1. Ge5Te6 (R-3m): r2SCAN+rVV10 g(EF) 0.50 per eV per atom
2. Ba7Bi2AsO2 (I4/mmm, No. 139): r2SCAN+rVV10 g(EF) 0.38 per eV per atom
3. Zr2Fe3Ir (R-3m): r2SCAN g(EF) 0.68 per eV per atom
4. Y12Pd6In (Im-3, No. 204): r2SCAN g(EF) 0.81 per eV per atom
5. ScRh3Sn2 (P-3m1, No. 164): r2SCAN g(EF) 0.63 per eV per atom
6. Pt5HgP (P4/mmm, No. 123): r2SCAN g(EF) 0.39 per eV per atom
7. La2TaS6 (P2_1/c, No. 14): r2SCAN g(EF) 0.48 per eV per atom
8. ordered Mg0.5Zn2.5Ti2 (P4/mmm, No. 123): r2SCAN g(EF) 0.38 per eV per atom
9. Ca6IrZn (Amm2, No. 38): r2SCAN g(EF) 0.67 per eV per atom
10. Sc2IrGe (P21/m): r2SCAN g(EF) 0.49 per eV per atom
11. VFe2 (I4/mmm, No. 139): r2SCAN g(EF) 0.41 per eV per atom
12. Pd6PtCu5 (P2/m, No. 10): r2SCAN g(EF) 0.66 per eV per atom
13. Zn2GaCr3Te8 (R-3m): r2SCAN+rVV10 g(EF) 0.016 per eV per atom
14. Sc2Ir5InSi2 (P4/mbm, No. 127): r2SCAN g(EF) 0.26 per eV per atom
15. Ca4Pt3Ge (Pmm2, No. 25): r2SCAN g(EF) 0.47 per eV per atom
16. Ti2ZnN (Cmcm, No. 63): r2SCAN g(EF) 0.52 per eV per atom
17. SrPb3 (Pm-3m, No. 221): r2SCAN g(EF) 0.25 per eV per atom
18. Fe3Co8Ga5 (R-3m): r2SCAN g(EF) 0.31 per eV per atom
19. BaIrP (Cmce, No. 64): r2SCAN g(EF) 0.34 per eV per atom
20. ScTiNi4Ga2 (P-6m2, No. 187): r2SCAN g(EF) 0.73 per eV per atom
21. Sc4Ru5Al (P4/mmm): r2SCAN g(EF) 0.82 per eV per atom
22. Ni5PtTe12 (C2/m, No. 12): r2SCAN+rVV10 g(EF) 0.46 per eV per atom
23. Ca2Cu3Si (P6_3/mmc, No. 194): r2SCAN g(EF) 0.42 per eV per atom
24. CaRh3SnGe (P-6m2, No. 187): r2SCAN g(EF) 0.39 per eV per atom